{"formula": "LiMgCu", "sg": "I4mm, no. 107", "xc": "r2SCAN", "ΔEf [eV/atom]": 0.00}
{"formula": "Cs2InSbBr6", "sg": "Fm-3m", "xc": "HSEsol", "calculated smallest valence-to-conduction band separation at the same k-point [eV]": 0.34, "mass density [g/cm^3]": 4.21, "formation energy with respect to competing phases [meV per atom]": 96}
{"formula": "LuHfSbO₆", "sg": "P2/c, no. 13", "xc": "r²SCANh", "net magnetization [μB per atom]": 0.00}
{"formula": "Ta4ReRu3", "sg": "R-3m", "xc": "PBE", "ΔEf [eV/atom]": -0.33}
{"formula": "YCuSi", "sg": "P63/mmc", "xc": "r2SCAN", "ΔEf [eV/atom]": -0.74}
{"formula": "Rb₂CrF₄", "sg": "P2₁/c, no. 14", "xc": "r²SCAN+U+rVV10", "mean atomic volume [Å³/atom]": 18.2}
{"formula": "EuIr2BeSi", "sg": "I4mm", "xc": "PBE", "maximum local magnetic moment [μB]": 6.65, "magnetization [T]": 0.98, "magnitude of the spin polarisation of the Fermi-level density of states [%]": 59, "magnetic energy difference ΔE = E_other − EFM (lowest-energy other order) [meV per magnetic atom]": 29}
{"formula": "BiSbCl₆", "sg": "P2₁, no. 4", "xc": "r²SCAN+D4", "mean atomic volume [Å³/atom]": 27.8}
{"formula": "PdRuF₆", "sg": "R3̄, no. 148", "xc": "r2SCAN", "maximum local magnetic moment [μB]": 1.34, "magnetization [T]": 0.00}
{"formula": "NaYBr₄", "sg": "P2/m, no. 10", "xc": "PBE", "mean atomic volume [Å³/atom]": 47.7}
{"formula": "PbIF", "sg": "P4/nmm, no. 129", "xc": "HSE06", "calculated smallest valence-to-conduction band separation at the same k-point [eV]": 3.19, "mass density [g/cm^3]": 6.70, "formation energy with respect to competing phases [meV per atom]": 12}
{"formula": "MgH(BH4)", "sg": "P3m1", "xc": "r²SCANh", "calculated smallest valence-to-conduction band separation at the same k-point [eV]": 6.40, "mass density [g/cm^3]": 1.07, "formation energy with respect to competing phases [meV per atom]": 76}
{"formula": "Ag₂AuI₃", "sg": "Cmc2₁, no. 36", "xc": "r²SCAN+rVV10", "ΔEf [eV/atom]": -0.16}
{"formula": "Na₂UO₄", "sg": "Cmmm, no. 65", "xc": "r2SCAN", "bulk modulus B0 [GPa]": 44}
{"formula": "PbPd2O6", "sg": "P-31m", "xc": "r²SCAN+rVV10", "mass density [g/cm^3]": 7.64, "formation energy with respect to competing phases [meV per atom]": 83, "cohesive energy [eV/atom]": 3.83}
{"formula": "Pb(SCN)₂", "sg": "C2/c, no. 15", "measured": "density 3.82 g/cm³ (monoclinic)", "xc": "r²SCAN+rVV10", "mass density [g/cm^3]": 4.18, "formation energy with respect to competing phases [meV per atom]": 250, "cohesive energy [eV/atom]": 4.85}